SrO2 (Cmcm), at the lattice parameters of CaO2 by HSE06 hybrid DFT => mean distance to the nearest neighbour 1.766 Å, mean distance from the Sr site to its 8 nearest neighbours 2.405 Å
Co3NiRu4 (Im-3m), at the lattice parameters of Co3NiMn4 by r2SCAN meta-GGA => mean distance to the nearest neighbour 2.478 Å, mean distance from the Ru site to its 8 nearest neighbours 2.478 Å
A15 V3Ga (Pm-3n), +3% biaxial strain in the (001) plane, other dimensions held by GGA-PBEsol => mean distance to the nearest neighbour 2.425 Å, shortest distance from V to its first shell of neighbours 2.330 Å, longest distance from V to its first shell of neighbours 2.985 Å
MgZn2SeTe2 (P3m1), uniaxial [0001] strain of +3.6%, laterally clamped by r2SCAN meta-GGA => mean distance to the nearest neighbour 2.637 Å, shortest distance from Te to its first shell of neighbours 2.657 Å, longest distance from Te to its first shell of neighbours 2.748 Å